{"compound": "Sb₄SSe₃Te₂", "space_group": "R3m", "method": "MACE-MPA-0+D3(BJ) (machine-learned potential)", "elastic constant C44 [GPa]": 24.87, "Poisson's ratio (Hill average)": 0.306}